Simulation summary

r²SCAN + SOC gives CsLiSeO3·2H2O (Cm) a VB spin splitting of 0.00 meV, a conduction band spin-splitting energy of 1 meV and a k-linear conduction-band spin-splitting coefficient of 0.09 eV Å.
r²SCAN + SOC gives monoclinic Li₂MgO₆Pt₂ (C2/m, no. 12) a VB spin splitting of 0.00 meV, a valence-band spin-splitting constant of 0.00 eV Å, a conduction band spin-splitting energy of 0.00 meV and a k-linear conduction-band spin-splitting coefficient of 0.00 eV Å.
r²SCAN + SOC gives orthorhombic C₁₂H₁₂N₂O₂S₂Zn (Fdd2, no. 43) a VB spin splitting of 1 meV and a conduction band spin-splitting energy of 1 meV.
r²SCAN + SOC predicts that Tl2SrZnF6 (C2/m) has a VB spin splitting of 0.00 meV, a valence-band spin-splitting constant of 0.00 eV Å, a conduction band spin-splitting energy of 0.00 meV and a k-linear conduction-band spin-splitting coefficient of 0.00 eV Å.
r²SCAN + SOC gives monoclinic Br₄I₂ThTl₂ (C2/m, no. 12) a VB spin splitting of 0.00 meV, a valence-band spin-splitting constant of 0.00 eV Å, a conduction band spin-splitting energy of 0.00 meV and a k-linear conduction-band spin-splitting coefficient of 0.00 eV Å.
r²SCAN + SOC predicts that C7H15BF3N3O3S (P-1) has a VB spin splitting of 0.00 meV, a valence-band spin-splitting constant of 0.00 eV Å, a conduction band spin-splitting energy of 0.00 meV and a k-linear conduction-band spin-splitting coefficient of 0.00 eV Å.
r²SCAN + SOC predicts that InTaO4 (Pbcn) has a VB spin splitting of 0.00 meV, a valence-band spin-splitting constant of 0.00 eV Å, a conduction band spin-splitting energy of 0.00 meV and a k-linear conduction-band spin-splitting coefficient of 0.00 eV Å.
r²SCAN + SOC predicts that Ca2GeAs2 (P21/c) has a VB spin splitting of 0.00 meV, a valence-band spin-splitting constant of 0.00 eV Å, a conduction band spin-splitting energy of 0.00 meV and a k-linear conduction-band spin-splitting coefficient of 0.00 eV Å.